First-principles data

- orthorhombic BaAg<sub>2</sub>Ga<sub>6</sub> (Immm, no. 71): r²SCAN plasma frequency ω<sub>p</sub> 4.39 eV, root mean square (RMS) electron velocity on the Fermi surface 7.23 ×10⁵ m/s, ρ<sub>0λ</sub> product 19.8 ×10⁻¹⁶ Ω m², lowest plasma frequency ω<sub>p</sub> 3.77 eV, ω<sub>p</sub>,max 4.76 eV, resistivity–mean free path product along the best axis 16.0 ×10⁻¹⁶ Ω m²